Simulation summary

1. ZnK₂Te₂ [Ibam], hole carriers: HSE06+SOC Seebeck coefficient (1e+18 cm⁻³ doping, 300 K) 571 uV/K, Seebeck coefficient (1e+19 cm⁻³ doping, 300 K) 374 uV/K, Seebeck coefficient (1e+20 cm⁻³ doping, 300 K) 192 uV/K, Seebeck coefficient (1e+21 cm⁻³ doping, 300 K) 62 uV/K
2. InB₅O₁₀H₂ [C2]: r²SCAN elastic modulus c46 -6.1 GPa